{"formula": "CaCu₂O₄ (101)", "sg": "I4₁/a, #88", "xc": "r2SCAN+U+rVV10", "remark": "may be polar", "surface energy [J/m2]": 1.8}
{"formula": "Na₃Ba₂Th₃F₁₈ (100)", "sg": "Im-3m, #229", "xc": "r2SCAN+rVV10", "remark": "may be polar", "surface energy [J/m2]": 0.8}
{"formula": "Na₂Ta₅N₈ (102)", "sg": "P2/m, #10", "xc": "r2SCAN", "surface energy [J/m2]": 1.1}
{"formula": "Ti2AlSi3", "sg": "Amm2", "case": "(113) surface", "xc": "r2SCAN", "surface energy [J/m2]": 1.7}
{"formula": "La₄Ni₁₇Ru₃ (10-10)", "sg": "P-62m, #189", "xc": "r2SCAN", "surface energy [J/m2]": 1.8}
{"formula": "Ba₂IrTaO₆ (111)", "sg": "Fm-3m, #225", "xc": "r2SCAN", "surface energy [J/m2]": 1.5}
{"formula": "cadmium thiogermanate (Cd₄GeS₆)", "sg": "Cc, #9", "case": "(201) surface", "xc": "r2SCAN", "surface energy [J/m2]": 0.4}
{"formula": "HfTaFeCoAs2", "sg": "Pmn21", "case": "(021) surface, no spin", "xc": "r2SCAN", "remark": "may be polar", "surface energy [J/m2]": 2.1}
{"formula": "CsAlO(TeO3)", "sg": "Pna21", "case": "(120) surface", "xc": "r2SCAN", "remark": "perhaps lowered by a distortion", "surface energy [J/m2]": 0.6}
{"formula": "Co₆Pt₂Si (010)", "sg": "Cmcm, #63", "xc": "r2SCAN", "surface energy [J/m2]": 1.9}
{"formula": "TaNi₂Ir (001)", "sg": "I4/mmm, #139", "case": "spin-unpolarized", "xc": "r2SCAN", "surface energy [J/m2]": 2.7}
{"formula": "Cu₁₃Ta₆Nb₆O₃₆ (100)", "sg": "C2/m, #12", "xc": "r2SCAN", "surface energy [J/m2]": 0.8}
{"formula": "Ac2GaN3", "sg": "C2/c", "case": "(111) surface", "xc": "r2SCAN", "surface energy [J/m2]": 1.1}
{"formula": "BaPtGe (201)", "sg": "P2₁3, #198", "xc": "r2SCAN", "surface energy [J/m2]": 0.9}
{"formula": "Hf2ZrO6", "sg": "P42/mnm", "case": "(210) surface", "xc": "r2SCAN", "surface energy [J/m2]": 1.6}
{"formula": "Fe₅Co₃ (310)", "sg": "Im-3m, #229", "xc": "r2SCAN", "surface energy [J/m2]": 2.9}
{"formula": "MgPd₂Ga (221)", "sg": "Fm-3m, #225", "xc": "r2SCAN", "surface energy [J/m2]": 1.3}
{"formula": "Si₂₇As₄ (110)", "sg": "I-43m, #217", "xc": "r2SCAN", "remark": "may be polar", "surface energy [J/m2]": 1.4}
{"formula": "inverse spinel nickel gallate (121)", "sg": "Imma, #74", "xc": "r2SCAN", "surface energy [J/m2]": 1.6}
{"formula": "Ga₂Ir₃Se₄ (100)", "sg": "P2₁/c, #14", "xc": "r2SCAN", "surface energy [J/m2]": 0.9}
{"formula": "LiMgMnIn14As16", "sg": "Fmm2", "case": "(111) surface", "xc": "r2SCAN+rVV10", "surface energy [J/m2]": 0.7}
{"formula": "LaSbSe₄ (012)", "sg": "P2₁/m, #11", "xc": "r2SCAN+D4", "remark": "perhaps lowered by a distortion", "surface energy [J/m2]": 0.4}
{"formula": "NaMg2GaTe4", "sg": "Pc", "case": "(210) surface", "xc": "r2SCAN+rVV10", "surface energy [J/m2]": 0.3}
{"formula": "YHf₂WRe₅ (111)", "sg": "Cmcm, #63", "xc": "r2SCAN", "surface energy [J/m2]": 2.9}